DFT results

Within LDA, a (111) superlattice of perovskite BaTiO3 and BaZrO3 (3 and 1 cation planes in turn, stress-free) (remark: not checked against measurements) is found to have a ΔE_f w.r.t. 0.75 BaTiO3 + 0.25 BaZrO3 (both perovskite) of 12.1 meV per formula unit.